Computed values

β-Sr2CrO4, (1 0 0) slab, O-terminated, with Sr (out of SrO) and SrO beneath, from the bulk band edges
functional: r2SCAN+U
valence band maximum below the vacuum level: 3.18 eV

Sr3In(BO3)3 in R-3, no. 148, (31-42) slab, terminated by SrO (out of Sr3B3O5), with O, O, Sr2B3O4 (out of Sr3B3O5) and 2 O beneath, from the bulk band edges
functional: HSE06
valence band maximum below the vacuum level: 6.77 eV

thallium tetrathiophosphate in Pnma, no. 62, (0 0 1) slab, Tl-terminated, with S, 2 S (out of PS2), P (out of PS2) and 2 Tl beneath, from the bulk band edges
functional: HSE06
valence band maximum below the vacuum level: 5.75 eV

Ba7B4S13 in C2/c, no. 15, (1 1 0) slab, terminated by half a plane of Ba2S2, with S beneath, from the bulk band edges
functional: r2SCAN+rVV10
valence band maximum below the vacuum level: 5.75 eV